Calculated properties

C₁₁H₁₃N₅ in P-1 by HSE06 => calculated min. direct gap 5.26 eV, calculated band gap in the presence of spin-orbit coupling 5.24 eV